DFT results

LAK on r2SCAN geometries run on low-density non-crystalline InGaZnO4 (mass density 5.53 g/cm³), Zn atom (neighbours O at 1.87, 1.91, 2.09 and 2.35 Å; H at 1.82 Å; nearest metal Ga at 3.08 Å; 1.82 Å from the defect) at interstitial H (charge 0; as H on metal; nearest metals Zn at 1.8 Å, Zn at 1.8 Å, Zn at 3.4 Å, Zn at 3.4 Å and Ga at 3.5 Å) (remark: a learned potential made the glass; the isotropic part lacks core polarization; this form is never the stable one in HSE06) finished: isotropic HFCC of ⁶⁷Zn = -52.9 MHz, zinc-67 principal hyperfine parameter A of smallest magnitude = -36.0 MHz, ⁶⁷Zn hyperfine principal value (intermediate in magnitude) = -53.4 MHz, ⁶⁷Zn hyperfine principal value (largest in magnitude) = -69.3 MHz
PBEsol ΔSCF on HSE06 geometries run on atomistic model 2 of a layer of SiO2 on top of Si3N4, O atom (bonded to 2 Si at 1.67 to 1.68 Å with an angle of 114°; 2.5 Å from the defect's centre; 2.0 Å into the amorphous Si3N4 from the interface) at a Si dangling bond (backed by three N) (charge -1; 2.5 Å into the amorphous Si3N4 from the interface) in a stack (remark: atoms' shifts narrowly missed their lab check; one small model of the interface) finished: ΔBE (O 1s, same atom, with defect minus without) = -1.19 eV, O 1s chemical shift due to initial-state effects, relative to the same atom in the defect-free system = -1.12 eV, final-state component of the O 1s CLS vs. the same atom in the defect-free cell = -0.07 eV
HSE run on an O vacancy near the interface of amorphous Al2O3 on amorphous InGaZn4O7, 4.1 Å into the amorphous Al2O3 from interface 1, at a site bonded to 3 Al (remark: one site in one model) finished: net spin magnetic moment in charge state +1 = 1 Bohr magnetons, shortest Al-Al distance across the vacancy in charge state +1 = 3.04 Å, Hirshfeld spin population of the most spin-polarized atom, Al, charge state +1 = 0.40 Bohr magnetons
ωB97M-V//PBE0-D3(BJ) run on gas-phase reaction GeCpMe3 → GeMe3 + Cp (remark: not checked against measurements) finished: bond dissociation enthalpy, ΔH_298 = 270.8 kJ mol⁻¹, Δ_rG (298 K, 1 bar) = 215 kJ mol⁻¹, Δ_rG (500 K, 1 bar) = 176 kJ mol⁻¹, Δ_rG (700 K, 1 bar) = 137 kJ mol⁻¹
harmonic transition-state theory on rev-vdW-DF2 run on reaction Si(CH3)(OC(CH3)(CHC(CH3)(O)))* → acac* + SiCH3* on Ni(111), acac: acetylacetonate (remark: this method missed its lab check on barriers; the saddle has no imaginary mode on a rigid slab) finished: log₁₀ of the forward rate constant k_f (s⁻¹) at 200 °C = 5.4, log₁₀ of the forward rate constant k_f (s⁻¹) at 300 °C = 6.7, log₁₀ of the forward rate constant k_f (s⁻¹) at 400 °C = 7.6, log10(k_rev/s⁻¹) at 300 °C, per site at unit coverages = 9.0
PBEsol ΔSCF on r2SCAN+rVV10 geometries run on hydroxylated α-cristobalite SiO2(101) (single silanols, 4.9 OH/nm²), Hf atom (in C6H21HfN3O4Ta; bonded to 3 N and O) of the adsorbed product of the step Ta-O-H* + Hf(NMe2)4 → Ta-O-Hf(NMe2)3* + HNMe2 (earlier: TaCl5 binds at O-H and loses Cl as HCl, then H2O replaces the grafted group's Cl with OH, releasing HCl (four times)), coverage 0.61 per nm² (remark: not checked against measurements; the product may have lower forms; less sure for a transition metal in a compound) finished: change in hafnium 4f7/2 binding energy from Hf bound to 4 N in tetrakis(dimethylamino)hafnium gas = 0.39 eV
rev-vdW-DF2 run on an adlayer of CH on Si-terminated HfSi(210) (axes b < c < a), 1.07 nm² cell finished: Φ at 11.2 adsorbates per nm² = 4.16 eV, mean Bader charge per adsorbate at 11.2 per nm² = -1.68 e
r2SCAN ΔSCF on r2SCAN+rVV10 geometries run on clean (110) surface of NiAl, C atom (bonded to 3 H and N; one of 4 alike) of intact adsorbed SiMe2(NMe2)2, coverage 1.08 per nm² (remark: its lab check passed, but had no case like this; the hole is probably overscreened in this small cell) finished: Fermi-referenced C 1s XPS binding energy calibrated to a single measured peak = 286.14 eV
rev-vdW-DF2 run on Ir(C2H4)2(acac) adsorbed on Ir(211) precovered with 4.4 Al per nm², 1.82 nm² cell, acac: acetylacetonate (remark: an adsorbed state may be short-lived) finished: longest C-C bond length in the adsorbate = 1.51 Å, max. Ir-O bond length (adsorbate) = 2.16 Å, max. C-O bond length (adsorbate) = 1.44 Å
r2SCAN with HSE06 band edges run on wurtzite ZnO [P63mc], Rh on Zn's site finished: zero-phonon line (ZPL) for hole capture at q = 0 = 1.41 eV, Franck–Condon shift for hole capture at charge 0 = 0.68 eV, average vibrational quantum for hole capture by a center of charge 0 = 39 meV, lower bound on the HR factor for hole capture at charge 0 = 17.3, classical hole capture barrier from the configuration coordinate diagram (initial charge 0) = 0.20 eV, photoluminescence linewidth at 300 K for recombination of a valence-band hole with the defect in charge state 0 = 0.48 eV
optB88-vdW//rev-vdW-DF2 run on Al(N(CH3)2)3Cl* → Al(N(CH3)2)2Cl* + N(CH3)2* on the Al/Rh-terminated RhAl(110) surface (remark: the same calculation in rev-vdW-DF2 missed its lab check; the barrier may be too low, as DFT didn't follow the whole path) finished: activation energy from the adsorbed reactant = 0.77 eV
harmonic transition-state theory on optB88-vdW//rev-vdW-DF2 run on the reaction BBB* → B2* + B* on Si-terminated CoSi2(111) (remark: the same calculation in rev-vdW-DF2 missed its lab check on barriers; the saddle has no imaginary mode on a rigid slab; the surface itself rearranges; a lower path, on which other bonds change too, may exist) finished: log10(k_rev/s⁻¹) at 300 °C, per site at unit coverages = 4.6